DFT results

According to r2SCAN+rVV10, an isolated slab with 8 metal-atom layers built from bulk P42/nmc HfO<sub>2</sub> in the (112) orientation (hkl for a 3.6 × 3.6 × 5.2 Å cell, 3 O_ads (peroxo) per 36 Å² cell per side) (remark: not checked against measurements; it may have no barrier to the lower form; only metastable; the k-mesh can miss a band edge) has an electron affinity measured from the bulk E<sub>C</sub> to the mean of the two surface vacuum levels of 3.52 eV.